r²SCAN predicts that HfZr2TiN4 (No. 25) has an average DOS within approximately ±0.2 eV of the Fermi level of 0.286 states/eV per atom.

PBEsol predicts that Ga5PAsSb3 (R3m) (-0.8% biaxial strain in the (10-10) plane) has an energy difference ΔE with respect to the unstrained lattice of 1.147 meV/atom and a mean biaxial stress (tension positive) of -0.924 GPa.

HSE06 gives HfTiAu2 (No. 99) a formation energy of -0.49 eV/atom.

SevenNet-0 (machine-learned potential) gives MgRuAgSi (F-43m) a C11 of 165.8 GPa, a C12 of 130.7 GPa and a C44 of -72.45 GPa.